First-principles data

With LDA, we obtain for osmium tetroxide (I4̄2m) (under 6 GPa) a minimum optical phonon frequency ω_min at the Γ point (imaginary modes negative) of 178.6 1/cm.

With r2SCAN, we obtain for Al3 B1 P4 (Pmm2) a minimum optical phonon frequency ω_min at the Γ point (imaginary modes negative) of 131.1 1/cm, a mean phonon thermal conductivity κ_ph at a temperature of 300 K of 51.50 W m-1 K-1 and a lattice thermal conductivity (κ_xx + κ_yy + κ_zz)/3 at 300 K with one isotope per element of 51.70 W m-1 K-1.

With r2SCAN, we obtain for La1 Pt2 Sc1 Zn1 (I4̄m2) ((001) in-plane biaxial strain of -1.5%) a minimum optical phonon frequency ω_min at the Γ point (imaginary modes negative) of 72.23 1/cm.

With r2SCAN, we obtain for Hf1 Sc1 Zr3 (Cm) ((001) in-plane biaxial strain of +1.6%) a minimum optical phonon frequency ω_min at the Γ point (imaginary modes negative) of 84.00 1/cm.